[DFT-r2SCAN] TaNb3Cr4B8 (Cm): mean nearest-neighbour (NN) distance of niobium for a coordination number of 7 = 2.347 Å, mean nearest-neighbour (NN) distance of tantalum for a coordination number of 7 = 2.346 Å